According to PBE0@PBE, a (100) film of ordered Ga0.4Al0.6As (approximately 8 Å thick, {110} in cubic notation) has a calculated band-gap energy of 2.4 eV.
At the DFT (PBE) level, InGaPSb in P3m1, trigonal shows an a of 4.273 Å, a c of 7.168 Å, a mass density of 4.941 g cm⁻³, a mean NN distance of 2.594 Å and a min. internuclear distance of 2.550 Å.
At the r2SCAN+D3(BJ) level, Hf2TiS6 in C2/m, monoclinic shows an average interlayer distance d of 5.813 Å.
At the DFT (PBEsol) level, CSi3 (11-20) in R3m, rhombohedral (8.2 Å thick film) shows a density of states N(E) averaged over approximately EF ± 0.2 eV of 0.287 states/eV per atom.